{"formula": "titanium orthosilicate", "sg": "F-43m", "xc": "HSE06 hybrid DFT", "calculated minimum direct band gap [eV]": 6.10}
{"formula": "orthorhombic perovskite yttrium scandate", "xc": "r2SCAN meta-GGA", "density [g/cm3]": 4.93, "energy relative to competing phases [meV atom⁻¹]": 15, "cohesive energy [eV per atom]": 7.19, "experimental value": "density 4.931 g/cm³ (perovskite, from unit-cell volume)"}
{"formula": "Hf2Ta4Rh7GeSb5Te", "sg": "P1", "case": "helium interstitial", "xc": "r2SCAN meta-GGA", "change in total magnetization of the cell upon insertion of one He atom [Bohr magnetons]": 0.00}
{"formula": "H-type lanthanum disilicate", "sg": "P-1", "xc": "HSE06 hybrid DFT", "calculated minimum direct band gap [eV]": 6.80, "density [g/cm3]": 5.05, "energy relative to competing phases [meV atom⁻¹]": 8, "experimental value": "La2Si2O7 (monoclinic, P21/c): density 4.85 g/cm³"}
{"formula": "Na2Y3AgTe6", "sg": "C2/m", "xc": "HSE06 hybrid DFT", "calculated Eg [eV]": 1.77}
{"formula": "CuO", "sg": "P-1", "case": "(001) surface", "xc": "r2SCAN+U+rVV10", "WF [eV]": 6.19, "experimental value": "CuO (C2/c): work function 5.34 eV (photoelectric threshold of semiconductor, surface possibly not fully clean)"}
{"formula": "Ti3TaC4", "sg": "Pm-3m", "case": "(100) face, slab: large", "xc": "r2SCAN meta-GGA", "hydrogen adsorption energy calculated with the r²SCAN functional [eV]": -0.36}
{"formula": "Cr5N6", "sg": "P63/mcm", "xc": "r2SCAN meta-GGA", "shear elastic modulus [GPa]": 186, "elastic modulus [GPa]": 449}
{"formula": "Pb2InTe2I", "sg": "Cmcm", "case": "(021) face", "xc": "r2SCAN meta-GGA", "surface energy σ [J/m²]": 0.15}
{"formula": "Pt15MoS16", "sg": "I-4", "xc": "HSE06 hybrid DFT", "calculated Eg [eV]": 0.70}
{"formula": "TaW3", "sg": "C2/m", "xc": "r2SCAN meta-GGA", "average volume per atom [A^3/atom]": 16.3}
{"formula": "Sn2O", "sg": "Ibam", "case": "(100) surface", "xc": "r2SCAN meta-GGA", "surface energy σ [J/m²]": 0.22}